* HfZrO$_{4}$ in Pc, Co$_\text{Hf}$ center, N↑ − N↓ equivalent to 4 μB at q = -1 and 3 μB at q = -2: r²SCAN (remark: a real capture probably passes through an excited state; from an extrapolated curve; such barriers missed their lab check, and real ones can be far lower) classical electron trapping barrier from configuration-coordinate potential energy curves, defect charge -1 before capture 0.88 eV
* m-ZrO$_{2}$, W$_\text{Zr}$ center, N↑ − N↓ equivalent to 1 μB at q = +1 and 2 μB at q = 0: HSE06 (remark: such barriers missed their lab check, and real ones can be far lower) classical electron trapping barrier from configuration-coordinate potential energy curves, defect charge +1 before capture 0.17 eV, electron capture barrier from Marcus theory (initial charge state +1) 0.16 eV
* alpha-quartz SiO$_{2}$ in P3$_{2}$21, As$_\text{Si}$-V$_\text{O}$ pair, M$_{tot}$ = 1 μ_B at q = +2, M$_{tot}$ = 0 μ_B at q = +1, metastable state at q = +2: HSE06 (remark: such barriers missed their lab check, and real ones can be far lower) classical hole-capture energy barrier from the crossing of the configuration-coordinate curves, initial charge +1 0.14 eV
* monoclinic HfO$_{2}$ in P2$_{1}$/c, Te$_\text{O}$ center, O site type: 4 × Hf at mean 2.20 Å, spin polarization 0 μB at q = +6 and 1 μB at q = +5: HISS (remark: it has rearranged away from the named sites; one charge is never the lowest (negative U); an unsure charge correction; one vibration describes it poorly; the host also self-traps holes; such barriers missed their lab check, and real ones can be far lower) classical hole-capture energy barrier from the crossing of the configuration-coordinate curves, initial charge +5 0.04 eV, hole capture barrier from Marcus theory (initial charge state +5) 0.03 eV